Simulation summary

Crystal, Symmetry, Case, Theory, Remark, Result
tetragonal Hf13 Re2 Te10, "I4, #79", far pair, DFT-LDA, doubtful: it includes the strain energy of another functional's geometry, E_int of the pair (< 0 for attraction) 1.245 eV
orthorhombic Mg4 Sr1 Zn1, "Pmma, #51", "substitutional Cd impurity at the Mg site (next to 6 Mg, 4 Sr and 2 Zn), 1 in 16", HSE06 hybrid DFT, -, energy of substitution -0.30 eV